Calculated properties

Crystal & Theory & Remark & Nb-O distance in the transition state (breaking bond) [Å] & Net Bader charge on the adsorbate in the transition state [e] & Zero-point correction to the forward barrier [eV] \\
\hline
dissociation of adsorbed Nb(CH3O)5 into adsorbed Nb(CH3O)4 and CH3O on the Si-terminated NbSi2(10-12) surface & rev-vdW-DF2 & the saddle has no imaginary mode on a rigid slab & 2.84 & -1.73 & -0.02 \\